The etch step (*O)SiF3 + HCl(g) + NH3(g) → *OH + NH3(g) + SiClF3(g) (HCl breaking the last Si-O back bond, with NH3 as the proton's relay; once the site has reacted with 2 HF) on α-cristobalite SiO2(101) with 4.9 single silanols per nm² (1.63 nm² cell) was studied in RPBE//r2SCAN+rVV10 (remark: r2SCAN+rVV10 missed its lab check on barriers; a higher saddle may lie on the way; a proton is already shared or passed in the adsorbed state; the saddle covers only a later part of the step), where its activation barrier (from the adsorbed state) equals 1.88 eV.